Calculated properties

gas-phase reaction CoCl2(AsH3) → CoCl2 + AsH3 / ωB97M-V//PBE0-D3(BJ) (remark: this method missed its lab check) / Gibbs free energy change of the reaction at 298 K and 1 bar 8 kJ mol⁻¹ / Gibbs free energy change of the reaction at 500 K and 1 bar -16 kJ mol⁻¹ / Gibbs free energy change of the reaction at 700 K and 1 bar -41 kJ mol⁻¹